- titanium(III) oxide (space group R-3m), at a pressure of 1.5 GPa: DFT-PBE (remark: without LO-TO splitting) highest phonon wavenumber at q = 0 (without LO–TO splitting) 881 cm⁻¹; vs experiment: Ti2O3 (R-3c) at ambient pressure: highest zone-centre phonon = 564 cm⁻¹ (298 K, Eg mode, Raman)